compound; space group; method; remark; heat of formation [eV per atom]
Mo5V3; P4/mmm; PET-MAD-S 1.6 (machine-learned potential); -; -0.14
Pd6Ag2B; Fm-3m; DFT-HSE06; doubtful: it includes the strain energy of another functional's geometry; -0.29
Ti4Hf3N7; R-3m; DFT-PBEsol; -; -1.87
Cu4SnSiS6; Cm; DFT-r2SCAN; -; -0.50
PbCdK2O4; P2/m; mBEEF; -; -1.38
AlAgSe2O8; C2/m; DFT (LDA); doubtful: it includes the strain energy of another functional's geometry; -1.25
Pt7Rh3; C2/m; r2SCAN+SOC; doubtful: it includes the strain energy of another functional's geometry; -0.02
UPS; P4/nmm; DFT (LDA); doubtful: it includes the strain energy of another functional's geometry; -1.20
MnFeGe; Pnma; DFT (LDA); doubtful: it includes the strain energy of another functional's geometry; -0.11
In2YRbI6; R3; DFT (LDA); -; -1.30
InAlPt3Pd3; C2/m; DFT-r2SCAN; -; -0.55
Zn3MgTe4; P3m1; GAM; doubtful: it includes the strain energy of another functional's geometry; -0.33
Pd2GeSi; P4mm; PET-MAD-S 1.6 (machine-learned potential); -; -0.36
Ti3AlIr4Co16; P-43m; DFT-r2SCAN; doubtful; -0.23
V3C2; P4/mbm; DFT-r2SCAN; -; -0.48
FeZr3Hf3Se2; P31m; DFT-r2SCAN; -; -0.63
CeCs2Br6; P-3m1; SevenNet-l3i5 (machine-learned potential); -; -1.87
AlIn2Sc5; I4/mmm; MACE-MPA-0 (machine-learned potential); doubtful: it relaxed to a cell whose proportions differ from the given one's by over 8%; -0.33
SrMgZn2F8; Cmmm; DFT-HSE06; -; -3.13
FeNi5Ga2; I4/mmm; DFT-HSE06; doubtful: it includes the strain energy of another functional's geometry; -0.27
CrCs3F6; Fm-3m; DFT-r2SCAN; -; -3.12
ZnZr2N; R-3m; DFT-PBEsol; -; -1.07
WMg3N3; Cmcm; DFT-PBEsol; -; -0.69
Mo6W; I4/mmm; PET-MAD-S 1.6 (machine-learned potential); -; 0.00